Calculated properties

r²SCAN+U run on CuFeO5Sc2 in P6_3/mmc, No. 194 finished: G-modulus = 54 GPa, Young's modulus E = 146 GPa
r²SCAN run on B26P3 in P-1, No. 2 finished: G-modulus = 197 GPa, Young's modulus E = 449 GPa